Calculated properties

crystal & case & functional & remark & isotropic ²⁹Si hyperfine coupling a [MHz] & axial ²⁹Si hyperfine coupling b (A∥ = a + 2b) [MHz] \\
\hline
diamond cubic silicon & substitutional zinc atom next to cobalt in an interstitial position, charge -1, spin 1, about C3v symmetry, nucleus: Si with 4 Si at 2.34 to 2.37 Å, 4.44 Å from the atom with the most spin, mean of 6 alike & PBEsol on HSE06 geometries & the isotropic part lacks core polarization & -6.17 & -1.03 \\
3C-silicon carbide & substitutional manganese on the silicon site, 3C polytype, charge -1, spin 2, about Cs symmetry, nucleus: Si with 4 C at 1.82 to 1.89 Å, 3.11 Å from the atom with the most spin, mean of 2 alike & DD-PBE0 on HSE06 geometries & the isotropic part lacks core polarization & -6.24 & -0.45 \\